Relaxed structures from a DFT study of an ordered monolayer of the thiol C7H8S (R-SH → RS* + H*, R = benzyl, H* on a surface anion) on bare rutile SnO2(110)

They can include metastable forms, forms that only their symmetry keeps from distorting, and reference structures, such as a clean host or a free molecule. Many lattices were held, and may come from another functional. Learned potentials proposed many of the starting structures, and made any amorphous part.

A slab (14 C, 16 H, 32 O, 2 S and 16 Sn atoms), relaxed in rev-vdW-DF2 with the first 24 atoms held:
80
Lattice="5.2423 3.6658 0 -3.8451 5.4987 0 0 0 36" pbc="T T F"
O 0.697 4.582 1
O 3.318 6.415 1
Sn -0.614 3.666 2.164
Sn 2.007 5.498 2.164
O 0.594 1.937 2.285
O 3.216 3.77 2.285
O -1.823 5.394 2.286
O 0.799 7.226 2.286
Sn 2.619 1.833 2.57
Sn 5.24 3.666 2.57
O 0.697 4.582 3.616
O 3.318 6.415 3.616
O 2.619 1.833 4.556
O 5.24 3.666 4.556
Sn 0.696 4.582 5.634
Sn 3.317 6.415 5.634
O 0.139 2.589 5.745
O 2.76 4.421 5.745
O -1.367 4.743 5.744
O 1.254 6.576 5.744
Sn 1.308 0.917 5.898
Sn 3.93 2.749 5.898
O 2.619 1.833 7.166
O 5.24 3.666 7.166
O 0.698 4.579 7.831
O 3.317 6.416 7.831
Sn 2.618 1.833 9.212
O 0.564 1.978 9.24
Sn -0.614 3.665 9.166
O 3.187 3.812 9.242
O -1.792 5.351 9.236
Sn 2.007 5.498 9.167
O 0.828 7.183 9.237
Sn 1.396 9.162 9.212
O 0.691 4.589 10.554
O 3.322 6.409 10.555
O 2.613 1.837 11.28
O 1.405 9.147 11.281
Sn -2.537 6.411 12.537
Sn 0.085 8.241 12.537
O 0.166 2.578 12.635
O 2.763 4.393 12.642
O 1.258 6.597 12.643
Sn 0.701 4.577 12.657
O -1.388 4.749 12.652
Sn 3.321 6.413 12.657
O 5.188 3.728 13.945
O -1.182 7.258 13.946
H 4.746 4.374 14.548
H -0.726 6.62 14.547
S -1.762 2.561 15.209
S 0.586 4.784 15.211
H 2.528 3.409 15.426
H -2.393 4.854 15.404
H 1.025 2.502 15.777
H 1.484 7.419 15.761
C 1.584 3.428 15.975
C -2.698 3.966 15.962
H 3.952 4.045 17.124
H -1.319 5.999 17.087
C 1.864 3.576 17.441
C -2.469 4.198 17.425
C -1.755 5.334 17.838
C 3.169 3.869 17.867
H -0.136 3.068 18.088
H 1.613 6.165 18.093
C 0.876 3.333 18.405
C 2.204 7.032 18.399
C 3.478 3.95 19.224
C -1.583 5.62 19.191
H 4.5 4.184 19.532
H -1.02 6.508 19.488
C 1.182 3.417 19.764
C 2.378 7.314 19.755
C 2.48 3.732 20.176
C -2.133 4.77 20.154
H 0.4 3.224 20.502
H 1.926 6.656 20.5
H 2.716 3.796 21.242
H -2.001 4.989 21.217

A slab (14 C, 16 H, 32 O, 2 S and 16 Sn atoms), relaxed in rev-vdW-DF2 with the first 24 atoms held:
80
Lattice="-6.4663 3.6658 0 -5.2423 -3.6658 0 0 0 36" pbc="T T F"
O -7.167 -0.917 1
O -4.546 0.916 1
Sn -5.856 0 2.164
Sn -3.235 1.833 2.164
O -4.648 -1.729 2.285
O -9.686 -0.105 2.286
O -2.027 0.104 2.285
O -7.065 1.728 2.286
Sn -2.623 -1.833 2.57
Sn -0.002 0 2.57
O -7.167 -0.917 3.616
O -4.546 0.916 3.616
O -2.624 -1.833 4.556
O -0.003 0 4.556
Sn -7.167 -0.917 5.634
Sn -4.546 0.916 5.634
O -5.103 -1.077 5.745
O -9.231 -0.756 5.744
O -2.482 0.756 5.745
O -6.61 1.077 5.744
Sn -3.934 -2.749 5.898
Sn -1.313 -0.916 5.898
O -2.623 -1.833 7.166
O -0.002 0 7.166
O -7.165 -0.917 7.772
O -4.535 0.901 7.77
Sn -8.458 -1.824 9.077
Sn -5.87 -0.016 9.08
O -4.684 -1.689 9.223
O -9.652 -0.158 9.193
O -2.051 0.154 9.222
O -7.025 1.678 9.191
Sn -9.085 1.828 9.24
Sn -6.463 3.658 9.27
O -4.548 0.924 10.37
O -7.177 -0.905 10.519
O -9.05 1.786 11.285
O -6.454 3.643 11.367
Sn -4.521 0.887 12.344
O -5.065 -1.052 12.583
O -2.518 0.736 12.63
Sn -7.165 -0.91 12.666
O -9.265 -0.839 12.684
Sn -10.353 0.916 12.677
O -6.517 1.084 12.694
Sn -7.793 2.714 12.683
O -9.047 1.776 13.954
O -5.261 -3.633 14.05
H -5.739 -2.934 14.603
S -7.047 -1.238 15.159
H -6.363 1.069 15.236
H -4.949 -0.03 15.261
C -5.959 0.145 15.681
H -9.409 1.355 15.693
H -4.364 1.901 16.893
S -9.752 1.196 17.016
H -2.687 -0.142 17.178
C -5.831 0.332 17.178
H -7.717 2.472 17.156
C -2.26 -1.077 17.587
C -4.937 1.32 17.624
H -7.277 -1.149 17.798
C -6.569 -0.384 18.126
H -5.942 -3.056 18.941
C -4.778 1.577 18.985
C -2.158 -0.976 19.089
H -9.323 -1.312 19.31
C -6.41 -0.123 19.493
C -1.281 -0.019 19.622
H -10.047 1.134 19.579
C -5.512 0.85 19.927
C -2.89 -1.779 19.968
H -6.994 -0.692 20.22
C -1.143 0.134 21
H -5.39 1.05 20.994
H -5.702 -2.776 21.394
C -2.744 -1.635 21.351
C -1.873 -0.679 21.872
H -3.316 -2.278 22.025
H -1.761 -0.566 22.953

A slab (14 C, 16 H, 32 O, 2 S and 16 Sn atoms), relaxed in rev-vdW-DF2 with the first 24 atoms held:
80
Lattice="-6.4663 3.6658 0 -5.2423 -3.6658 0 0 0 36" pbc="T T F"
O -7.167 -0.917 1
O -4.546 0.916 1
Sn -5.856 0 2.164
Sn -3.235 1.833 2.164
O -4.648 -1.729 2.285
O -9.686 -0.105 2.286
O -2.027 0.104 2.285
O -7.065 1.728 2.286
Sn -2.623 -1.833 2.57
Sn -0.002 0 2.57
O -7.167 -0.917 3.616
O -4.546 0.916 3.616
O -2.624 -1.833 4.556
O -0.003 0 4.556
Sn -7.167 -0.917 5.634
Sn -4.546 0.916 5.634
O -5.103 -1.077 5.745
O -9.231 -0.756 5.744
O -2.482 0.756 5.745
O -6.61 1.077 5.744
Sn -3.934 -2.749 5.898
Sn -1.313 -0.916 5.898
O -2.623 -1.833 7.166
O -0.002 0 7.166
O -7.168 -0.913 7.828
O -4.548 0.921 7.824
Sn -5.245 -3.664 9.212
Sn -2.625 -1.828 9.209
O -4.678 -1.683 9.223
O -9.655 -0.143 9.236
Sn -5.852 0.005 9.166
O -2.057 0.15 9.223
O -7.037 1.687 9.234
Sn -3.241 1.832 9.166
O -7.164 -0.918 10.538
O -4.542 0.911 10.56
O -5.253 -3.65 11.27
O -2.634 -1.808 11.277
Sn -3.932 -2.734 12.528
Sn -1.321 -0.904 12.53
O -5.102 -1.086 12.641
Sn -7.17 -0.91 12.621
O -9.249 -0.733 12.593
O -6.623 1.108 12.611
O -2.475 0.751 12.655
Sn -4.554 0.93 12.703
O -6.439 3.647 13.888
O -2.643 -1.797 13.98
H -5.593 -3.137 14.61
H -8.673 1.242 14.607
S -7.423 -0.629 15.142
S -4.415 0.658 15.254
H -6.351 2.042 15.286
H -5.376 -1.784 15.567
H -1.639 0.804 15.725
C -6.4 -1.891 15.97
H -10.183 -0.793 15.981
C -5.515 1.927 15.976
H -8.033 2.407 16.745
C -6.083 1.68 17.349
H -4.237 -2.467 17.467
C -6.3 -1.808 17.47
C -7.411 2.072 17.584
H -8.304 -1.091 17.792
C -5.108 -2.218 18.084
C -7.394 -1.468 18.266
H -4.311 0.856 18.262
C -5.322 1.229 18.433
C -7.941 2.085 18.873
H -2.497 -1.229 19.033
C -5.033 -2.335 19.471
C -7.321 -1.59 19.653
C -5.846 1.249 19.726
H -4.108 -2.688 19.935
C -7.151 1.693 19.953
C -6.146 -2.038 20.258
H -8.189 -1.323 20.263
H -5.234 0.899 20.561
H -7.553 1.723 20.968
H -6.093 -2.143 21.345

A slab (14 C, 16 H, 48 O, 2 S and 24 Sn atoms), relaxed in rev-vdW-DF2 with the first 36 atoms held:
104
Lattice="-9.0874 1.8329 0 1.2239 -7.3316 0 0 0 36" pbc="T T F"
O -0.701 -4.583 1
O -7.167 -0.917 1
O -4.546 0.916 1
Sn -2.011 -5.499 2.164
Sn 0.61 -3.666 2.164
Sn -5.856 0 2.164
O -5.841 -5.604 2.286
O -3.22 -3.771 2.286
O -7.269 -3.562 2.285
O -0.599 -1.938 2.286
O -4.648 -1.729 2.285
O -2.027 0.104 2.285
Sn -5.245 -3.666 2.57
Sn -2.623 -1.833 2.57
Sn -0.002 0 2.57
O -0.701 -4.583 3.616
O -7.167 -0.917 3.616
O -4.546 0.916 3.616
O -5.245 -3.666 4.556
O -2.624 -1.833 4.556
O -0.003 0 4.556
Sn -0.701 -4.582 5.634
Sn -7.167 -0.917 5.634
Sn -4.546 0.916 5.634
O -1.258 -6.576 5.745
O -2.765 -4.422 5.744
O -7.725 -2.91 5.745
O -0.144 -2.589 5.744
O -5.103 -1.077 5.745
O -6.61 1.077 5.744
Sn -6.555 -4.582 5.898
Sn -3.934 -2.749 5.898
Sn -1.313 -0.916 5.898
O -5.245 -3.666 7.166
O -2.623 -1.833 7.166
O -0.002 0 7.166
O -0.695 -4.586 7.746
O -7.137 -0.891 7.786
O -4.574 0.887 7.79
Sn -2.033 -5.517 9.047
Sn -8.451 -1.817 9.053
O -5.809 -5.653 9.192
O -3.184 -3.819 9.159
Sn -5.242 -3.666 9.247
O -7.302 -3.517 9.174
O -0.566 -1.981 9.202
O -4.676 -1.679 9.196
Sn -5.855 0 9.207
O -2.058 0.144 9.215
Sn -7.859 -5.498 9.252
Sn -2.626 -1.84 9.251
O -0.714 -4.576 10.333
O -3.29 -6.38 10.521
O -7.185 -0.95 10.507
O -7.843 -5.479 11.318
O -5.212 -3.688 11.278
O -2.656 -1.86 11.32
Sn -0.682 -4.582 12.315
O -0.195 -2.62 12.511
O -6.612 1.046 12.549
O -1.202 -6.524 12.596
O -7.777 -2.959 12.55
O -5.11 -1.07 12.595
Sn -1.316 -0.913 12.568
Sn -3.322 -6.389 12.662
Sn -6.499 -4.576 12.675
O -2.666 -4.391 12.715
Sn -3.971 -2.772 12.688
Sn -7.165 -0.953 12.66
O -5.242 -3.672 13.957
O -2.618 -1.748 13.993
O -0.017 -0.043 13.993
H -3.115 -1.027 14.516
H -8.671 1.134 14.612
H -1.717 -4.807 15.102
S -7.932 -0.983 15.052
S -4.408 0.557 15.131
H -5.837 -2.071 15.657
C -2.095 -5.482 15.882
H -6.169 -4.344 16.105
H -2.24 -2.789 16.085
C -6.688 -1.686 16.234
H -1.229 -6.012 16.313
C -6.963 -4.119 16.824
C -2.825 -4.683 16.93
C -2.789 -3.285 16.889
H -6.349 -0.852 16.868
C -7.334 -2.783 17.031
H -8.504 1.151 17.376
C -7.579 -5.142 17.548
H -3.42 -1.434 17.801
C -3.45 -2.526 17.859
C -3.522 -5.311 17.973
C -8.318 -2.491 17.987
H -4.784 0.927 18.018
H 0.468 -3.284 18.154
C 0.522 -6.677 18.491
C 0.159 -5.345 18.716
C -4.181 -4.556 18.941
C -4.153 -3.159 18.885
H -1.185 -0.148 19.055
H -0.613 -5.101 19.449
H -4.686 -2.572 19.636
H -4.734 -5.058 19.738

A slab (14 C, 16 H, 48 O, 2 S and 24 Sn atoms), relaxed in rev-vdW-DF2 with the first 36 atoms held:
104
Lattice="7.8635 5.4987 0 -3.8451 5.4987 0 0 0 36" pbc="T T F"
O 0.697 4.582 1
O 3.318 6.415 1
O 5.939 8.248 1
Sn -0.614 3.666 2.164
Sn 2.007 5.498 2.164
Sn 4.628 7.331 2.164
O 0.594 1.937 2.285
O 3.216 3.77 2.285
O -1.823 5.394 2.286
O 5.837 5.603 2.285
O 0.799 7.226 2.286
O 3.42 9.059 2.286
Sn 2.619 1.833 2.57
Sn 5.24 3.666 2.57
Sn 7.861 5.499 2.57
O 0.697 4.582 3.616
O 3.318 6.415 3.616
O 5.939 8.248 3.616
O 2.619 1.833 4.556
O 5.24 3.666 4.556
O 7.861 5.499 4.556
Sn 0.696 4.582 5.634
Sn 3.317 6.415 5.634
Sn 5.939 8.248 5.634
O 0.139 2.589 5.745
O 2.76 4.421 5.745
O -1.367 4.743 5.744
O 5.381 6.254 5.745
O 1.254 6.576 5.744
O 3.875 8.409 5.744
Sn 1.308 0.917 5.898
Sn 3.929 2.749 5.898
Sn 6.551 4.582 5.898
O 2.619 1.833 7.166
O 5.24 3.666 7.166
O 7.861 5.499 7.166
O 0.706 4.559 7.744
O 3.367 6.423 7.786
O 5.918 8.204 7.787
Sn 2.034 5.504 9.041
Sn -0.636 3.64 9.057
O -1.791 5.335 9.128
O 0.844 7.173 9.129
O 0.564 1.977 9.206
O 3.191 3.812 9.195
Sn -1.215 7.316 9.235
Sn 4.637 7.324 9.196
O 3.455 9.01 9.215
Sn -3.832 5.49 9.266
O 5.814 5.632 9.268
Sn 1.399 9.145 9.258
O 0.674 4.617 10.333
O -1.917 2.785 10.513
O 3.275 6.417 10.501
O -3.75 5.453 11.34
O -1.157 7.243 11.26
O 1.406 9.052 11.331
Sn 0.699 4.563 12.316
O 0.186 2.608 12.499
O 2.713 4.36 12.459
O 5.412 6.229 12.472
O -1.301 4.739 12.629
Sn 3.335 6.351 12.619
Sn 2.724 10.05 12.576
Sn -1.902 2.735 12.667
Sn -2.463 6.439 12.687
O 1.252 6.486 12.719
Sn 0.057 8.179 12.684
O 3.885 8.374 12.697
O 2.606 1.873 13.981
O 1.413 9.164 13.992
O 4.003 10.984 13.98
H 4.76 4.385 14.524
H 7.418 6.107 14.637
S -1.327 2.676 15.112
S 3.572 5.969 15.086
H 2.038 4.058 15.175
H 1.172 5.633 15.379
H 4.18 8.492 15.498
H -1.372 5.398 15.589
C 2.068 5.054 15.654
C 5.068 8.565 16.143
C -2.073 5.505 16.42
H 2.165 2.105 16.643
C -2.81 4.4 16.848
H 4.983 7.743 16.871
C 1.6 1.253 17.023
H 3.994 3.745 17.086
C 2.184 4.937 17.151
H 0.412 6.107 17.551
C 3.247 4.224 17.729
C 4.156 10.061 17.916
C 1.246 5.553 17.989
C 0.7 1.413 18.078
H 3.573 9.2 18.262
C -0.03 0.308 18.526
H 0.568 2.394 18.543
C 3.361 4.121 19.114
C 1.356 5.445 19.377
H 7.126 5.914 19.352
H 4.189 3.556 19.549
C 2.414 4.73 19.943
H 0.606 5.918 20.015
H 2.502 4.646 21.028

A slab (14 C, 16 H, 48 O, 2 S and 24 Sn atoms), relaxed in rev-vdW-DF2 with the first 36 atoms held:
104
Lattice="-9.0874 1.8329 0 1.2239 -7.3316 0 0 0 36" pbc="T T F"
O -0.701 -4.583 1
O -7.167 -0.917 1
O -4.546 0.916 1
Sn -2.011 -5.499 2.164
Sn 0.61 -3.666 2.164
Sn -5.856 0 2.164
O -5.841 -5.604 2.286
O -3.22 -3.771 2.286
O -7.269 -3.562 2.285
O -0.599 -1.938 2.286
O -4.648 -1.729 2.285
O -2.027 0.104 2.285
Sn -5.245 -3.666 2.57
Sn -2.623 -1.833 2.57
Sn -0.002 0 2.57
O -0.701 -4.583 3.616
O -7.167 -0.917 3.616
O -4.546 0.916 3.616
O -5.245 -3.666 4.556
O -2.624 -1.833 4.556
O -0.003 0 4.556
Sn -0.701 -4.582 5.634
Sn -7.167 -0.917 5.634
Sn -4.546 0.916 5.634
O -1.258 -6.576 5.745
O -2.765 -4.422 5.744
O -7.725 -2.91 5.745
O -0.144 -2.589 5.744
O -5.103 -1.077 5.745
O -6.61 1.077 5.744
Sn -6.555 -4.582 5.898
Sn -3.934 -2.749 5.898
Sn -1.313 -0.916 5.898
O -5.245 -3.666 7.166
O -2.623 -1.833 7.166
O -0.002 0 7.166
O -3.335 -6.399 7.742
O -0.674 -4.539 7.784
O -7.217 -0.921 7.786
Sn -1.991 -5.474 9.033
Sn -5.889 -0.009 9.047
O -4.686 -1.671 9.135
O -5.815 -5.643 9.198
O -3.188 -3.808 9.192
Sn -5.253 -3.652 9.239
Sn 0.609 -3.657 9.206
O -7.31 -3.509 9.168
O -2.06 0.156 9.178
Sn 1.218 -7.318 9.266
O -0.577 -1.972 9.265
Sn -2.637 -1.824 9.254
O -4.518 0.887 10.321
O -0.727 -4.623 10.5
O -7.128 -0.9 10.512
O 1.192 -7.242 11.337
O -5.276 -3.599 11.265
O -2.706 -1.788 11.327
Sn -3.347 -6.381 12.294
O -2.808 -4.448 12.508
O -0.169 -2.56 12.506
O -6.578 1.132 12.505
Sn -0.721 -4.573 12.626
O -7.753 -2.871 12.561
Sn -1.332 -0.902 12.595
O -1.342 -6.588 12.729
Sn -6.532 -4.505 12.685
Sn -3.999 -2.754 12.675
O -5.071 -0.979 12.673
Sn -7.173 -0.879 12.67
O -5.254 -3.63 13.968
O -2.622 -1.842 14.006
O -0.023 0.003 13.99
H -2.177 -2.55 14.573
H -8.636 1.165 14.583
H -5.037 0.112 14.807
S -0.857 -4.159 15.081
S -7.346 -0.552 15.148
H -1.769 -6.411 15.229
C -5.758 0.254 15.632
H -4.696 -5.999 15.784
C -1.325 -5.705 15.945
H -5.059 -2.369 15.92
H -2.358 -0.983 16.482
H -2.122 -5.41 16.648
C -0.2 -6.381 16.695
C -4.868 -1.782 16.826
C -5.213 -0.42 16.862
C -1.515 -0.433 16.905
H -8.096 -2.778 17.055
C 0.883 -5.683 17.24
C -0.551 -1.109 17.653
H -0.635 -2.19 17.796
H -3.997 -3.438 17.894
C -4.288 -2.384 17.942
C -7.243 -4.526 17.996
C -5.007 0.303 18.043
H -4.07 -5.973 18.081
C -8.568 1.428 18.208
H -6.411 -3.963 18.424
H -7.812 0.902 18.796
C -4.067 -1.651 19.112
C -4.435 -0.306 19.163
H -3.604 -2.125 19.98
H -4.271 0.274 20.074

A slab (7 C, 8 H, 32 O, 1 S and 16 Sn atoms), relaxed in rev-vdW-DF2 with the first 24 atoms held:
64
Lattice="-6.4663 3.6658 0 -5.2423 -3.6658 0 0 0 36" pbc="T T F"
O -7.167 -0.917 1
O -4.546 0.916 1
Sn -5.856 0 2.164
Sn -3.235 1.833 2.164
O -4.648 -1.729 2.285
O -9.686 -0.105 2.286
O -2.027 0.104 2.285
O -7.065 1.728 2.286
Sn -2.623 -1.833 2.57
Sn -0.002 0 2.57
O -7.167 -0.917 3.616
O -4.546 0.916 3.616
O -2.624 -1.833 4.556
O -0.003 0 4.556
Sn -7.167 -0.917 5.634
Sn -4.546 0.916 5.634
O -5.103 -1.077 5.745
O -9.231 -0.756 5.744
O -2.482 0.756 5.745
O -6.61 1.077 5.744
Sn -3.934 -2.749 5.898
Sn -1.313 -0.916 5.898
O -2.623 -1.833 7.166
O -0.002 0 7.166
O -7.157 -0.932 7.763
O -4.526 0.887 7.762
Sn -8.453 -1.832 9.077
Sn -5.865 -0.025 9.078
O -7.019 1.671 9.148
O -4.678 -1.697 9.224
O -9.65 -0.166 9.154
O -2.048 0.145 9.223
Sn -9.077 1.816 9.248
Sn -6.457 3.647 9.282
O -4.562 0.941 10.363
O -7.18 -0.899 10.499
O -9.013 1.731 11.278
O -6.43 3.591 11.362
Sn -4.512 0.877 12.344
O -5.057 -1.071 12.499
O -2.503 0.718 12.555
O -9.241 -0.858 12.707
Sn -7.144 -0.933 12.662
Sn -10.346 0.895 12.683
O -6.499 1.057 12.747
Sn -7.79 2.682 12.708
O -5.251 -3.656 14.019
O -9.096 1.807 13.953
H -5.749 -2.983 14.591
S -6.995 -1.36 15.125
H -4.877 -0.157 15.079
C -5.698 -0.266 15.81
H -8.265 0.762 16.102
C -6.147 1.074 16.355
C -7.492 1.431 16.482
H -5.262 -0.869 16.628
H -4.105 1.711 16.696
C -5.163 1.968 16.804
H -2.44 -0.744 17.136
C -7.849 2.652 17.058
C -10.762 -0.483 17.39
C -0.401 -0.14 17.525
H -9.983 0.195 17.746
H -5.928 -2.861 17.995

A slab (7 C, 8 H, 32 O, 1 S and 16 Sn atoms), relaxed in rev-vdW-DF2 with the first 24 atoms held:
64
Lattice="5.2423 3.6658 0 -3.8451 5.4987 0 0 0 36" pbc="T T F"
O 0.697 4.582 1
O 3.318 6.415 1
Sn -0.614 3.666 2.164
Sn 2.007 5.498 2.164
O 0.594 1.937 2.285
O 3.216 3.77 2.285
O -1.823 5.394 2.286
O 0.799 7.226 2.286
Sn 2.619 1.833 2.57
Sn 5.24 3.666 2.57
O 0.697 4.582 3.616
O 3.318 6.415 3.616
O 2.619 1.833 4.556
O 5.24 3.666 4.556
Sn 0.696 4.582 5.634
Sn 3.317 6.415 5.634
O 0.139 2.589 5.745
O 2.76 4.421 5.745
O -1.367 4.743 5.744
O 1.254 6.576 5.744
Sn 1.308 0.917 5.898
Sn 3.93 2.749 5.898
O 2.619 1.833 7.166
O 5.24 3.666 7.166
O 0.678 4.609 7.759
O 3.301 6.436 7.764
O 0.564 2.003 9.147
Sn -0.605 3.689 9.073
Sn 1.98 5.496 9.077
Sn 5.225 3.687 9.241
O 3.164 3.82 9.151
O -1.794 5.359 9.225
O 0.82 7.188 9.233
Sn 2.608 1.846 9.291
O 3.346 6.375 10.363
O 0.707 4.56 10.491
O -0.076 0.115 11.269
O 2.558 1.912 11.381
Sn 3.301 6.433 12.344
O -1.416 4.726 12.488
O 1.283 6.61 12.498
Sn 0.661 4.619 12.644
Sn 1.244 0.919 12.705
Sn 3.952 2.812 12.69
O 2.75 4.504 12.716
O 0.057 2.625 12.753
O 2.61 1.858 14.022
O 1.44 9.095 13.962
H -0.724 6.68 14.585
H -1.541 3.815 15.124
S 0.546 5.096 15.112
H 3.382 5.2 15.714
C -0.741 4.01 15.858
C -0.963 1.553 16.341
C -0.235 2.739 16.487
H -1.203 4.66 16.621
H 4.104 3.131 16.855
C 4.676 4.052 16.998
C 0.914 2.734 17.292
H 1.501 3.651 17.403
C -3.279 5.893 17.812
C 1.31 1.572 17.953
H -2.976 4.985 18.34
H 2.2 1.586 18.588

A slab (7 C, 8 H, 32 O, 1 S and 16 Sn atoms), relaxed in rev-vdW-DF2 with the first 24 atoms held:
64
Lattice="-6.4663 3.6658 0 -5.2423 -3.6658 0 0 0 36" pbc="T T F"
O -7.167 -0.917 1
O -4.546 0.916 1
Sn -5.856 0 2.164
Sn -3.235 1.833 2.164
O -4.648 -1.729 2.285
O -9.686 -0.105 2.286
O -2.027 0.104 2.285
O -7.065 1.728 2.286
Sn -2.623 -1.833 2.57
Sn -0.002 0 2.57
O -7.167 -0.917 3.616
O -4.546 0.916 3.616
O -2.624 -1.833 4.556
O -0.003 0 4.556
Sn -7.167 -0.917 5.634
Sn -4.546 0.916 5.634
O -5.103 -1.077 5.745
O -9.231 -0.756 5.744
O -2.482 0.756 5.745
O -6.61 1.077 5.744
Sn -3.934 -2.749 5.898
Sn -1.313 -0.916 5.898
O -2.623 -1.833 7.166
O -0.002 0 7.166
O -7.183 -0.899 7.759
O -4.547 0.92 7.762
Sn -5.845 0.019 9.069
Sn -3.257 1.826 9.079
Sn -2.629 -1.824 9.247
O -4.69 -1.676 9.172
O -9.664 -0.152 9.205
O -2.061 0.163 9.173
O -7.029 1.694 9.202
Sn -5.252 -3.655 9.284
O -7.162 -0.914 10.356
O -4.546 0.902 10.5
O -2.664 -1.779 11.277
O -5.262 -3.64 11.368
Sn -7.199 -0.872 12.335
O -9.202 -0.725 12.571
O -2.443 0.846 12.605
O -6.645 1.059 12.592
Sn -3.924 -2.701 12.689
O -5.213 -1.074 12.715
Sn -1.369 -0.912 12.703
Sn -4.541 0.91 12.658
O -2.692 -1.755 13.953
O -6.452 3.637 14.044
H -5.965 2.944 14.596
S -4.484 1.395 15.093
H -5.648 -0.747 15.308
H -7.954 -0.022 15.56
C -5.269 -0.003 16.022
C -7.693 0.473 16.498
H -4.456 -0.468 16.599
C -6.355 0.545 16.899
H -9.744 0.951 16.95
C -8.706 1.026 17.282
C -6.041 1.194 18.104
H -4.997 1.267 18.422
C -8.385 1.673 18.477
C -7.05 1.756 18.886
H -2.708 -1.556 19.092
H -6.795 2.261 19.82
